Calculations on Rh5Te8 [P-3m1, #164] with DFT-r2SCAN yield a mean Bader charge (Rh) of -0.17 e and a mean Bader charge (Te) of 0.11 e.
With DFT-r2SCAN, we obtain for Mg8Ru [I4/mmm, #139] a mean Bader charge (Ru) of -5.90 e.
With r2SCAN+rVV10, we obtain for Cl6CsHg2Tl [C2/c, #15] a mean Bader charge (Cs) of 0.87 e, a mean Bader charge (Tl) of 0.72 e, a mean Bader charge (Hg) of 0.91 e and a mean Bader charge (Cl) of -0.57 e.
Calculations on O5Rb3Re [P3121, #152] with DFT-r2SCAN yield a mean Bader charge (Rb) of 0.87 e, a mean Bader charge (Re) of 2.98 e and a mean Bader charge (O) of -1.12 e.
With r2SCAN+rVV10, we obtain for S4Sb2Sr [Cmcm, #63] a mean Bader charge (Sr) of 1.55 e, a mean Bader charge (Sb) of 1.31 e and a mean Bader charge (S) of -1.04 e.
With r2SCAN+rVV10, we obtain for C6H8O4 [P1] a mean Bader charge (C) of 0.50 e, a mean Bader charge (H) of 0.22 e and a mean Bader charge (O) of -1.19 e.
With DFT-r2SCAN, we obtain for Ba2YScO5 [Cmc21] a mean Bader charge (Ba) of 1.52 e, a mean Bader charge (Y) of 2.17 e, a mean Bader charge (Sc) of 2.01 e and a mean Bader charge (O) of -1.44 e.
Calculations on NiS4Ti2 [Cm, #8] with DFT-r2SCAN yield a mean Bader charge (Ni) of 0.43 e, a mean Bader charge (Ti) of 1.77 e and a mean Bader charge (S) of -0.99 e.